Computed values

Formula	Symmetry	Case	Method	Remark	Result
CHCHC adsorbate on a Sc/Si-terminated ScSi(010) slab (bulk axes c < a < b)	-	-	rev-vdW-DF2	-	shortest C–Si bond length between adsorbate and surface 1.92 Å; shortest C–Sc bond length between adsorbate and surface 2.30 Å; max. C-C bond length (adsorbate) 1.44 Å; longest C–H bond in the adsorbed species 1.11 Å
amorphous Ru72B28 with an Ru vacancy	-	averaged over sites	RPBE on r2SCAN geometries	not checked against measurements; a learned potential made the glass; sites were chosen for an easy hop of the host's atom	vacancy-mediated migration barrier of an adjacent Ru atom into the empty site 0.70 eV
a-SiBCN (8 at.% H, Si28B24N54C8H10 supercell)	-	reaction Si-N + HF → Si-F + H-N of one molecule with one Si-N bond, at one 1.83 Å bond picked for a low product, with the attacked Si bonded to 3 N and 1 C, and the leaving N to 1 B and 2 Si at angles of 97° and 127° to the bond	r2SCAN+rVV10	this method missed its lab check on reaction energies; the glass is a bond-switching model; this glass's gap and easiest reactions may be those of defects	reaction free energy (25 °C, 1 bar of each gas) -2.48 eV; reaction free energy (400 °C, 1 bar of each gas) -1.88 eV; reaction free energy (900 °C, 1 bar of each gas) -1.11 eV
OH-terminated α-quartz SiO2(0001) (9.7 geminal OH per nm²) after uptake of 4.2 HF per nm²	-	reaction HF(g) → HF(surface, split or whole), A = 1.44 nm² per surface cell	rev-vdW-DF2//r2SCAN+rVV10	not checked against measurements; a rebuilt layer, which a real surface needn't reach	integral reaction energy at this coverage, averaged from zero coverage -0.69 eV; ΔE_r averaged over the coverage interval starting at 2.8 nm⁻² and ending at this coverage -0.70 eV
stack of α-In2Se3-type Ga2Se3 (fourfold side down), α-In2Se3-type Ga2Se3 (fourfold side up) and α-In2Se3-type Ga2Se3 (fourfold side up) (bottom to top) in AbBcA BaCcB CbAaC stacking	-	site letters run upward through the stack, cations lowercase and anions uppercase	HSE06 on r2SCAN+rVV10 geometries	not checked against measurements	VBM with respect to the top-side vacuum level (at 0.32 of the way from Γ to M) -3.965 eV; layer 1 contribution to the VBM (layers counted from the bottom) 66 %; layer 2 contribution to the VBM (layers counted from the bottom) 34 %; layer 3 contribution to the VBM (layers counted from the bottom) 0.00 %; CBM energy at the Γ point referenced to the top-surface vacuum level -3.413 eV; CBM weight on layer 1 from the bottom 0.00 %
an O vacancy with added Cl near the interface of amorphous SiO2 on amorphous InGaZnO4	-	6.4 Å into the amorphous InGaZnO4 from interface 1	hybrid DFT (HSE06)	one site in one model	net spin magnetic moment in charge state +1 0.00 μ_B; shortest bond length of the Cl atom, to Ga, charge state +1 2.351 Å; IAO charge on the chlorine atom (q = +1) -0.21 e
bond scission in MoF6* giving MoF5* + F* on Si-terminated tetragonal MoSi2(112) after adsorption of an additional 16.9 Si atoms nm⁻²	-	lateral cell area: 1.24 nm²	optB88-vdW//rev-vdW-DF2	the same calculation in rev-vdW-DF2 missed its lab check on clean surfaces' barriers; the layer has a lower arrangement that the search missed; the surface itself rearranges; counts from the reactant's rearranged layer; only an estimate, as no saddle converged; further bonds break past the saddle	E_a,app (from the gas-phase reactant) -2.44 eV
zinc-blende AlAs	F-43m	interstitial P	DFT (r2SCAN)	the spin is unsure; a lower state may be missing	number of unpaired electrons in the 0 charge state 1; number of unpaired electrons in the -1 charge state 0.0